Relaxed structures from a DFT study of an In vacancy near the interface of Al2O3 on cation-terminated In0.5Ga0.5As(001)

They can include metastable forms and reference structures, such as a clean host or a free molecule. Learned potentials proposed many of the starting structures, and made any amorphous part.

A periodic cell (Al116As96Ga56H4In55O196, net moment 1 μB), relaxed in HSE06:
523
Lattice="11.849 11.7451 0 -11.849 11.7451 0 0.4268 0.5867 31.418" pbc="T T T"
Ga 1.974 2.373 0.038
O 7.687 10.433 0.039
In 0.452 11.885 0.049
H -8.341 13.923 0.015
In -5.388 5.77 0.052
Ga 8.553 8.809 0.144
O -3.978 10.57 0.114
In -5.514 17.105 0.111
Ga -2.849 3.256 0.162
In -0.439 6.609 0.247
Ga -2.744 14.865 0.173
Ga 2.655 15.134 0.226
In -0.202 18.315 0.238
In 6.116 11.806 0.433
Ga -8.844 9.133 0.506
In -5.727 11.756 0.476
Ga 2.891 9.161 0.799
Ga -2.87 9.257 0.811
As 4.305 4.457 1.533
As 4.395 16.523 1.527
As 7.612 13.562 1.649
As -1.518 16.484 1.615
As -4.429 19.051 1.644
As -1.612 4.768 1.697
As -4.183 13.498 1.686
As 1.582 7.421 1.788
As -4.315 7.499 1.793
As 1.694 13.437 1.786
As 1.687 19.249 1.775
As -7.542 10.65 1.93
As -1.283 10.748 1.869
As 4.413 10.621 1.97
As 11.138 11.324 1.983
As 1.109 1.16 2.087
Ga 3.233 6.028 3.113
In -5.873 14.986 3.113
In 0.062 14.962 3.116
In 5.903 15.025 3.084
In 0.009 3.288 3.168
In -5.93 9.03 3.201
In 6.045 8.976 3.192
Ga -2.812 12.067 3.238
Ga 9.074 12.247 3.193
Ga -2.907 17.817 3.17
Ga 3.112 17.853 3.208
In 0.218 20.849 3.186
Ga -2.971 6.109 3.289
In 0.113 9.077 3.275
Ga 3.002 12.094 3.37
Ga -8.874 11.97 3.467
As 7.726 10.545 4.511
As 1.747 4.641 4.597
As -4.232 10.511 4.613
As 1.708 16.368 4.629
As -1.517 19.391 4.556
As -4.331 4.62 4.706
As -7.48 7.606 4.738
As -1.524 7.585 4.69
As 4.402 7.598 4.677
As -7.419 13.521 4.697
As 4.46 13.539 4.708
As -1.511 13.566 4.705
As -4.263 16.381 4.671
As -1.538 1.899 4.794
As 1.699 10.523 4.767
As -10.176 10.463 4.889
In 0.101 17.899 6.045
In 0.128 6.108 6.087
In 6.014 6.129 6.131
Ga -2.892 9.074 6.139
Ga 8.999 9.086 6.09
In -5.826 11.974 6.106
In 0.061 12.033 6.147
In 6.09 11.982 6.056
In 0.048 0.311 6.179
Ga 3.049 3.202 6.157
In -5.86 6.143 6.17
Ga 3.074 9.063 6.195
Ga -2.891 14.967 6.181
Ga 3.045 14.956 6.176
Ga -2.96 3.244 6.25
Ga -8.795 9.016 6.289
As 1.683 1.746 7.637
As -1.489 4.692 7.623
As 4.415 4.674 7.616
As -4.247 7.609 7.632
As 1.686 7.573 7.618
As 7.618 7.627 7.576
As -1.526 10.542 7.613
As 4.481 10.549 7.59
As 10.318 10.543 7.613
As -4.259 13.458 7.618
As 1.686 13.471 7.628
As 4.405 16.416 7.648
As -1.488 16.453 7.587
As -7.409 10.546 7.652
As 7.582 13.438 7.658
As 1.644 19.294 7.665
In 0.076 3.2 9.109
Ga 3.054 6.116 9.095
Ga -2.849 6.153 9.088
In 0.065 9.048 9.064
In -5.84 9.066 9.121
In 6.027 9.066 9.089
Ga -8.799 12.011 9.099
Ga -2.889 11.996 9.097
Ga 3.079 11.996 9.067
Ga 8.974 11.986 9.12
In -5.848 14.939 9.085
In 5.998 14.938 9.106
In 0.077 14.953 9.076
Ga -2.862 17.905 9.058
Ga 3.036 17.854 9.121
In 0.057 20.814 9.087
As -4.206 4.663 10.542
As -10.196 10.542 10.545
As 1.686 10.512 10.512
As -4.237 16.436 10.527
As 1.672 4.676 10.576
As -1.496 7.588 10.591
As 4.44 7.567 10.555
As -4.245 10.527 10.59
As 7.617 10.511 10.586
As 10.356 13.449 10.585
As -7.441 13.483 10.573
As -1.508 13.469 10.556
As 4.423 13.456 10.568
As 1.655 16.413 10.577
As -1.51 19.335 10.577
As 4.418 19.314 10.578
Ga -2.845 3.207 12.032
Ga 3.024 3.196 12.035
In -5.769 6.136 12.038
Ga -2.896 9.03 12.049
Ga 3.027 9.021 11.973
In -5.826 12.031 12.042
In 0.091 11.963 12.006
In 6.066 12.033 12.038
Ga 3.039 14.94 11.989
Ga -2.879 14.969 11.997
Ga 3.001 20.787 11.98
In 0.101 6.129 12.091
In 6.043 6.127 12.065
Ga 8.967 9.028 12.054
In 11.943 11.986 12.087
In 0.088 17.885 12.076
As -7.48 10.506 13.395
As 4.427 10.482 13.372
As 1.665 13.496 13.441
As 4.471 16.363 13.435
As 1.659 1.767 13.541
As 4.417 4.647 13.498
As -1.525 10.491 13.481
As 10.324 10.479 13.522
As 7.654 13.52 13.519
As -4.242 13.553 13.487
As -1.51 16.392 13.529
As 1.656 19.384 13.55
As -1.465 4.62 13.56
As -4.212 7.57 13.596
As 1.683 7.628 13.558
As -4.205 19.312 13.585
Ga 3.088 11.984 14.756
Ga 3.133 17.866 14.84
In -5.909 9.109 14.918
In 6.016 9.132 14.928
Ga -8.81 11.951 14.873
Ga -2.888 12.013 14.876
Ga 3.061 6.102 14.967
In -0.035 8.994 15.038
Ga 9.028 12.027 14.958
In -5.903 14.917 15.023
In 0.037 14.872 14.991
In 6.009 14.94 15.008
In 0.089 3.188 15.136
Ga -2.815 6.046 15.069
Ga -2.859 17.79 15.078
In -0.029 20.753 15.09
As 1.591 10.707 16.215
As -4.428 10.761 16.292
As 4.57 13.172 16.317
As 1.884 16.28 16.257
As 4.511 7.567 16.403
As 7.504 10.73 16.378
As -7.341 13.206 16.39
As 4.444 19.268 16.401
As 1.598 22.355 16.372
As 1.772 4.681 16.524
As -1.515 13.337 16.473
As -4.246 16.294 16.548
As 7.67 16.275 16.549
As 10.426 13.296 16.574
As -1.441 7.436 16.66
As -1.467 19.157 16.679
Ga -3.076 9.118 17.441
Ga 2.894 9.057 17.409
Ga 8.787 9.099 17.642
Ga 3.128 14.588 17.607
Ga 2.871 20.687 17.632
Ga -8.774 14.635 17.708
In -5.414 6.472 17.763
In 6.407 6.459 17.856
In 0.593 17.725 17.912
In 0.406 12.281 17.979
Ga 8.911 14.549 18.047
Ga -2.994 14.59 18.004
O 1.539 7.995 18.164
In -11.392 12.171 18.183
In 0.505 6.184 18.32
In -5.747 12.138 18.329
In 6.137 12.139 18.32
O 1.395 19.629 18.3
O -4.44 8.182 18.381
O 7.38 8.164 18.486
O 1.59 13.949 18.53
O 1.632 2.106 18.675
O -4.013 13.287 18.944
O 4.355 15.104 18.912
O -8.548 9.913 19.047
O -3 10.173 19.046
O 7.908 13.214 18.991
O -7.522 15.111 19.014
H -2.182 15.475 18.994
H -2.2 3.721 19.065
O 2.824 10.031 19.081
O 8.718 10.164 19.283
O 3.401 17.808 19.48
O 3.406 6.071 19.593
Al 1.389 8.981 19.595
O 4.344 12.481 19.569
O 5.709 10.282 19.7
O -7.457 12.488 19.668
O 0.681 16.515 19.696
O 0.748 4.63 19.797
Al -4.499 9.326 19.755
Al 7.18 9.322 19.831
O -5.881 10.414 19.768
Al 4.599 16.615 19.755
O 6.1 17.582 19.75
Al 4.588 4.866 19.856
O -0.285 9.38 19.863
O -0.198 11.821 19.9
O -5.77 17.612 19.856
Al 0.855 20.152 19.855
Al 1.139 14.811 20.001
O -0.618 21.047 20.012
Al 1.184 2.97 20.149
Al -1.616 10.661 20.101
Al 4.027 10.829 20.132
O 11.671 11.733 20.109
Al -7.651 10.805 20.191
Al 10.134 10.725 20.286
O -0.035 6.976 20.464
Al 4.398 14.028 20.542
Al -7.466 14.013 20.649
Al 8.063 13.23 20.821
Al -3.835 13.263 20.761
O -0.368 14.321 20.777
O -0.009 18.913 20.836
O -0.335 2.505 20.908
O 6.304 13.957 20.894
Al 3.146 18.64 20.946
O 2.254 20.13 20.933
O 2.296 8.348 20.969
O -5.565 13.994 20.951
O 2.593 14.749 21.007
Al 3.136 6.849 21.082
O -2.264 12.274 21.09
O 2.632 2.972 21.166
O -4.595 8.205 21.171
Al 0.495 17.332 21.239
Al 0.488 5.539 21.268
Al -5.592 6.717 21.308
O 7.185 8.271 21.284
Al -0.816 8.358 21.323
O 9.634 12.3 21.267
O 4.776 15.783 21.333
Al 6.213 6.748 21.427
O -2.252 9.538 21.351
O -7.066 15.818 21.449
O -3.271 14.888 21.49
O 8.598 14.863 21.546
Al -0.416 12.64 21.567
Al -0.923 20.295 21.695
O 9.525 9.802 21.752
O -8.566 10.669 21.812
O 3.182 10.671 21.777
Al 11.465 12.629 21.817
O 7.362 11.93 21.942
Al -1.548 15.07 21.904
Al 6.739 15.443 21.898
Al -5.123 15.469 21.944
O 2.178 17.447 21.934
O 4.606 18.695 21.92
Al -1.515 3.302 22.001
O 2.137 5.698 22.034
O -4.47 12.001 21.967
O 4.588 7.002 22.081
O 4.297 12.985 22.135
O -0.902 16.711 22.149
O -0.861 4.934 22.254
O 1.246 12.736 22.332
O -7.524 12.989 22.262
O 6.968 17.193 22.328
Al 3.082 15.853 22.368
O -4.872 17.215 22.393
Al 2.195 21.091 22.448
Al 3.117 4.144 22.508
O -1.918 7.415 22.467
Al -3.319 8.569 22.476
O 0.342 9.076 22.522
Al 2.154 9.302 22.459
O -10.575 12.687 22.56
Al 5.98 12.844 22.571
O -2.061 19.237 22.595
Al 8.366 8.655 22.661
Al -5.837 12.89 22.653
O 0.384 21.021 22.682
Al -2.852 11.553 22.801
Al 2.855 12.159 22.781
Al 9.009 11.427 22.911
Al -8.937 12.096 22.922
O -0.973 11.492 22.974
O -0.836 14.129 23.226
O -0.781 2.355 23.33
O 6.496 14.446 23.338
O 10.897 11.562 23.353
O -5.278 14.493 23.405
Al -1.578 17.771 23.421
Al -1.532 6.065 23.508
O 1.589 15.541 23.523
O 2.929 19.836 23.541
O -3.251 9.99 23.63
O 4.165 16.491 23.639
O 1.675 3.808 23.677
O 2.869 8.176 23.652
Al 1.022 13.854 23.741
Al 3.849 18.297 23.687
O 4.206 4.878 23.757
O -4.211 7.713 23.828
Al -0.062 10.271 23.777
Al 3.847 6.682 23.919
O 7.481 7.691 23.912
O 8.334 10.01 23.877
Al 1.126 2.127 23.968
Al -4.534 6 24.014
O 1.766 10.427 24.014
O 8.827 12.936 23.971
O -2.986 12.951 23.971
Al -4.452 17.713 24.063
O 2.043 22.119 24.102
O -2.846 16.88 24.219
Al 0.117 22.154 24.185
O -2.862 5.204 24.257
O 2.779 13.101 24.31
O -0.041 6.404 24.425
O -5.651 12.248 24.41
O 6.139 12.204 24.36
O -9.036 13.096 24.432
O -0.126 18.127 24.375
Al 7.31 13.524 24.563
Al -4.49 13.552 24.639
Al 1.179 16.892 24.64
O 5.357 18.499 24.604
Al 1.265 5.197 24.759
Al 10.337 13.399 24.901
Al -1.523 13.473 24.897
O 5.176 6.894 25.036
Al 2.504 20.632 25.039
Al -3.613 8.977 25.069
Al 2.351 9.103 25.067
O 2.628 17.735 25.131
O -1.082 21.136 25.064
O -0.816 9.612 25.215
O 0.247 13.238 25.2
Al 5.076 16.431 25.165
O 6.829 16.509 25.193
O 2.687 6.031 25.344
Al 7.999 8.874 25.251
O -5.475 9.576 25.345
Al -6.786 16.563 25.325
O -5.001 16.619 25.317
O 0.262 1.848 25.545
O -2.321 7.59 25.5
Al -0.583 19.496 25.603
Al -3.327 4.127 25.721
Al -0.432 7.812 25.673
O 6.245 9.523 25.661
O -2.519 19.204 25.655
O -1.693 3.324 25.82
Al -6.323 8.102 25.75
Al 5.982 11.247 25.836
Al 3.645 13.299 25.837
O -1.586 15.141 25.783
Al -3.279 15.903 25.757
Al -5.773 11.244 25.868
Al -8.137 13.287 25.933
O 4.587 14.844 25.927
O -7.2 14.871 25.999
O 7.745 14.236 26.063
O -3.991 14.289 26.11
O 1.125 20.282 26.074
O 0.285 22.831 26.081
O 1.227 8.368 26.18
O 3.619 9.025 26.218
O 1.052 16.097 26.225
O 3.821 20.261 26.151
O 1.124 4.388 26.324
Al 5.244 8.188 26.285
O 9.71 12.208 26.287
O -2.073 12.273 26.271
Al 10.19 10.444 26.501
O -7.28 11.834 26.546
O 4.535 11.934 26.534
O -3.226 9.724 26.665
Al -1.539 10.534 26.695
O 8.578 9.659 26.794
Al 0.717 12.842 26.819
O 4.571 17.18 26.812
Al -0.256 3.422 26.892
Al 2.668 16.867 26.858
Al -2.42 6.647 26.991
O -0.662 6.616 27.014
O -5.196 7.47 26.975
O -0.642 18.323 27
Al 2.676 5.159 27.094
O 4.603 5.402 27.051
O 0.258 11.22 27.055
Al -11.111 12.594 27.051
O -9.472 13.325 27.111
O 2.362 13.323 27.087
Al -0.385 15.463 27.065
O -3.174 5.086 27.235
O 6.862 11.989 27.24
O -4.903 12.056 27.215
Al -2.408 18.345 27.16
O 6.787 7.474 27.262
Al 8.348 12.972 27.289
O -3.049 16.744 27.344
Al -3.374 12.983 27.37
Al 0.816 21.652 27.396
Al 2.547 8.224 27.533
Al 4.828 15.517 27.679
Al 3.016 19.707 27.681
Al -6.949 15.41 27.768
O 2.047 18.238 27.798
O -0.288 13.877 27.857
O -0.826 21.195 27.866
O -0.406 1.987 28.024
O 1.991 6.548 28.043
Al -4.171 8.827 28.011
O 4.42 7.845 28.085
O 3.078 15.648 28.123
Al 5.753 18.115 28.103
Al 5.783 6.262 28.168
Al 7.908 8.712 28.186
O -0.995 9.486 28.208
O 3.166 3.85 28.272
Al 5.339 12.313 28.333
Al 0.419 17.998 28.347
O 2.258 21.11 28.339
Al 0.283 6.154 28.389
O -2.912 7.492 28.38
O -5.745 9.692 28.426
Al -6.464 12.081 28.395
O 6.248 16.394 28.438
O 0.965 23.175 28.404
O -0.086 4.427 28.534
O -6.918 13.837 28.485
O 4.857 13.982 28.469
O 8.635 14.461 28.466
O -5.477 16.284 28.488
Al 0.351 10.491 28.627
O -2.945 14.352 28.568
O -0.032 16.318 28.647
O -2.697 19.197 28.622
O 4.38 19.2 28.595
O 1.942 9.589 28.673
Al -8.753 13.7 28.711
Al 3.028 13.824 28.709
Al 7.975 16.077 28.723
O -2.604 12.017 28.805
Al -3.761 15.882 28.784
O 9.081 12.115 28.857
O 6.568 9.634 28.978
O -8.161 11.918 29.146
O 3.688 11.971 29.09
Al 10.026 13.568 29.12
Al -1.349 13.238 29.196
Al -1.82 8.461 29.418
Al -9.531 10.88 29.383
Al -1.392 20.314 29.356
Al 5.302 8.535 29.485
O -3.376 9.484 29.504
O -5.33 7.138 29.63
Al -6.453 8.565 29.563
O 8.903 9.573 29.585
Al 7.835 11.051 29.633
O -0.031 19.083 29.593
O -0.408 7.106 29.655
Al 3.033 10.528 29.715
O -0.104 11.855 29.708
O 6.004 6.942 29.849
Al -3.784 11.133 29.771
O -5.328 12.023 29.841
O 6.415 12.149 29.802
O 1.726 2.151 29.859
Al 0.392 3.375 29.881
O 1.72 13.968 29.903
Al 0.623 15.349 30.019
O -3.584 4.794 30.443
O -1.243 2.762 30.503
O 4.158 9.37 30.49
O -3.549 16.409 30.494
O -0.958 14.488 30.556
H 4.102 15.12 30.626
O 2.086 22.207 31.016
O -1.372 8.792 31.146
O -7.015 8.965 31.096
O 1.475 16.486 31.053
O 1.156 4.279 31.185
O 2.161 10.824 31.207
O -1.181 20.546 31.19
